Formula, Symmetry, Case, Functional, Result
HfPdPb (0 0 1), P4mm, -, r2SCAN+rVV10, specific surface energy 0.4 J/m²
LiScHf2Ge2, P-4m2, -, GGA-PBE, density 8.28 g/cm^3; formation energy with respect to competing phases 127 meV per atom; E_coh 4.87 eV atom⁻¹; electronic DOS g(E_F) 0.73 per eV per atom
RhBO3, R-3c, -, r2SCAN+rVV10, formation energy from the elements -1.8 eV atom⁻¹
LaAgO2, R-3m, -, r²SCAN, formation energy with respect to competing phases 23 meV per atom
BaAsS3, C2/m, -, r2SCAN+rVV10, V/N 26 A^3/atom
Y2HgS4, P-1, -, r2SCAN+rVV10, density 4.61 g/cm^3; formation energy with respect to competing phases 55 meV per atom; E_coh 4.85 eV atom⁻¹
OsSi, Pm-3m, (110) surface, r²SCAN, specific surface energy 1.9 J/m²
ZnBe2S3, Imm2, Li_{Be}, "the study of a defect (r2SCAN, against HSE06's band edges, with one trapped carrier's self-interaction removed)", ΔE_f of the defect at midgap under optimal growth conditions for its formation -0.05 eV